Computed values

Q: What does r2SCAN+rVV10 give for Ba2AgZn3Sb4 (P-4m2)?
A: The abs. cross section per particle volume (small sphere in water, 400–700 nm) is 12 μm²/μm³ and the abs. cross section per particle volume (small sphere in water, 700–1350 nm) is 7.7 μm²/μm³.

Task: estimate the r²SCAN result for Ca₄PdGe (C2/c).
Answer: abs. cross section per particle volume (small sphere in water, 400–700 nm) 32 μm²/μm³ and abs. cross section per particle volume (small sphere in water, 700–1350 nm) 7.7 μm²/μm³

Task: estimate the r²SCAN result for Sc₃Hf₂Cu₃ (Immm).
Answer: abs. cross section per particle volume (small sphere in water, 400–700 nm) 20 μm²/μm³ and abs. cross section per particle volume (small sphere in water, 700–1350 nm) 6.7 μm²/μm³

Task: estimate the r2SCAN+rVV10 result for La₅SnSe₄ (I4/m).
Answer: abs. cross section per particle volume (small sphere in water, 400–700 nm) 20 μm²/μm³ and abs. cross section per particle volume (small sphere in water, 700–1350 nm) 17 μm²/μm³

Q: What does r²SCAN give for YMgPd₄Zn₂ (R-3m)?
A: The abs. cross section per particle volume (small sphere in water, 400–700 nm) is 28 μm²/μm³ and the abs. cross section per particle volume (small sphere in water, 700–1350 nm) is 4.0 μm²/μm³.

Task: estimate the r²SCAN result for LaNiCu4 (P-6m2).
Answer: abs. cross section per particle volume (small sphere in water, 400–700 nm) 21 μm²/μm³ and abs. cross section per particle volume (small sphere in water, 700–1350 nm) 4.8 μm²/μm³

Task: estimate the r²SCAN result for K3Ag4F12 (Im-3).
Answer: abs. cross section per particle volume (small sphere in water, 400–700 nm) 57 μm²/μm³ and abs. cross section per particle volume (small sphere in water, 700–1350 nm) 22 μm²/μm³

Q: What does r²SCAN give for uranium(IV) oxysulfide (P4/nmm)?
A: The abs. cross section per particle volume (small sphere in water, 400–700 nm) is 7.0 μm²/μm³ and the abs. cross section per particle volume (small sphere in water, 700–1350 nm) is 2.9 μm²/μm³.